{"compound": "BaYIn2", "space_group": "P4/mmm", "method": "DFT-PBEsol", "density of states within about 0.2 eV of the Fermi energy [states/eV per atom]": 0.693, "Fermi velocity averaged over the Fermi surface [10⁵ m/s]": 4.210, "Hill shear modulus [GPa]": 19.40, "aggregate Young's modulus Y (VRH) [GPa]": 50.30, "elastic stiffness c11 [GPa]": 48.49, "elastic stiffness c12 [GPa]": 39.52}
{"compound": "RhPt2", "space_group": "I41/amd", "system": "(001) surface, 17.4 Å film", "method": "DFT-HSE06", "density of states within about 0.2 eV of the Fermi energy [states/eV per atom]": 1.212}
{"compound": "tetragonal Mn₂YB₂ (100)", "space_group": "I4/mmm, tetragonal", "system": "3.4 Å thin film", "method": "DFT (LDA)", "density of states within about 0.2 eV of the Fermi energy [states/eV per atom]": 0.991, "spin polarization near the Fermi level [%]": -46.58, "max. atomic spin moment m_s [μB]": 2.716}
{"compound": "Ta2NbP3", "system": "(10-10) film, about 10 Å thick ({11-20} on the underlying hexagonal axes)", "method": "optB88-vdW", "density of states within about 0.2 eV of the Fermi energy [states/eV per atom]": 0.489}
{"compound": "tetragonal W₄VTa (110)", "space_group": "P4/mmm, tetragonal", "system": "4.4 Å thin film", "method": "DFT-HSE06", "density of states within about 0.2 eV of the Fermi energy [states/eV per atom]": 0.922}
{"compound": "orthorhombic NiPt₆Mn₂ (001)", "space_group": "Fmmm, orthorhombic", "system": "17.4 Å thin film", "method": "DFT-PBEsol", "remark": "not the ground state", "density of states within about 0.2 eV of the Fermi energy [states/eV per atom]": 1.032, "spin polarization near the Fermi level [%]": 36.29, "max. atomic spin moment m_s [μB]": 3.854}
{"compound": "AlCuV", "system": "slab model of the (001) surface, about 8 Å thick, with manganese in place of the outermost copper", "method": "rev-vdW-DF2+SOC", "density of states within about 0.2 eV of the Fermi energy [states/eV per atom]": 0.932, "max. atomic spin moment m_s [μB]": 3.610, "maximum absolute local orbital moment [μB]": 0.020}
{"compound": "tetragonal Rh₂ScSi₂", "space_group": "I4/mmm, tetragonal", "method": "DFT-HSE06", "density of states within about 0.2 eV of the Fermi energy [states/eV per atom]": 0.298}